a short-circuited Pt(001)/BaTiO₃(001)/Pt(001) capacitor with a tetragonal P4mm film (17 cation planes thick, ending in BaO, fcc Pt strained to fit the film, abrupt single-domain model, with Sr in place of all the outermost cations at its top interface, polarized toward the top interface, planes counted from the interface that the polarization points away from) was studied in r2SCAN+rVV10 (remark: not checked against measurements), where its g(EF) for cation layer 13 equals 1.3e-06 per eV per cation, its g(EF) for cation layer 14 equals 0.00072 per eV per cation, its g(EF) for cation layer 15 equals 6.6e-05 per eV per cation, its g(EF) for cation layer 16 equals 0.015 per eV per cation and its g(EF) for cation layer 17 equals 0.027 per eV per cation.
Within r2SCAN+rVV10, a CoAl(001)/PbZr₀.₅Ti₀.₅O₃(001)/CoAl(001) capacitor (P4mm film, Co-terminated electrodes) under short-circuit boundary conditions (16 cation planes thick, ending in (Zr,Ti)O2 below and PbO above, ordered alloy, CsCl-type CoAl strained to fit the film, abrupt single-domain model, polarized away from the top interface, planes counted from the interface that the polarization points away from) (remark: not checked against measurements) is found to have a g(EF) for cation layer 13 of 0.00024 per eV per cation, a g(EF) for cation layer 14 of 0.0026 per eV per cation, a g(EF) for cation layer 15 of 0.0052 per eV per cation and a g(EF) for cation layer 16 of 0.086 per eV per cation.